First-principles data

CdSn4Se5, (001) film, about 15 Å thick ({100} on the underlying cubic axes), with Te for the outermost Se | HSE | density of states within about 0.2 eV of the Fermi energy: 0.238 states/eV per atom
(11-20)-oriented rhombohedral BaSrMgPd surface in R3m, 11.4 Å film | MACE-MPA-0 (machine-learned potential) | specific surface energy: 0.37 J m⁻²
Cs2K2ZnSb2 in R-3m | PBEsol+D3(BJ) (remark: doubtful: it includes the strain energy of another functional's geometry) | ΔHf: -0.38 eV/atom
tetragonal La2AgZn3Ga4 in P-4m2, neutral Zn-site vacancy (4-fold site), 30-atom cell | HSE | density of states within about 0.4 eV of the Fermi energy: 0.367 states/eV per atom